Calculations on an O atom (bonded to C) of intact adsorbed CO2 on fluorinated monoclinic HfO₂(001) surface with 7.6 bridging F atoms per nm² (adsorbed at an areal density of 0.95/nm²) with r2SCAN ΔSCF on r2SCAN+rVV10 geometries (remark: its lab check passed, but had no case like this; one of several forms of this termination; the surface is metastable, as it has a lower form; less sure, as electrons probably drifted into a level that the hole pulls down) yield a BE(O 1s) relative to E_vac of the surface prior to adsorption (single-line experimental calibration) of 541.04 eV, an O 1s binding energy shift relative to the substrate peak of 4.60 eV and a final-state component of the O 1s CLS (referenced to the substrate line) of 2.16 eV.
With r2SCAN ΔSCF on r2SCAN+rVV10 geometries, we obtain for an O atom (bonded to C and Ti, and to Al of the surface; O-C 1.44 Å, O-Ti 1.99 Å, O-surface Al 1.89 Å) of intact adsorbed Ti(OiPr)4 on amorphous Al₂O₃ with a surface OH density of 7.2 nm⁻² (adsorbed at an areal density of 0.45/nm²) (remark: its lab check passed, but had no case like this; one small patch, and a learned potential made the glass; the surface is metastable, as it has a lower form; a bond of the surface opens) a BE(O 1s) relative to E_vac of the surface prior to adsorption (single-line experimental calibration) of 536.79 eV, an O 1s binding energy shift relative to the substrate peak of 0.76 eV, an O 1s core-level shift excluding final-state screening, relative to the same line of the substrate of 0.97 eV and a final-state component of the O 1s CLS (referenced to the substrate line) of -0.21 eV.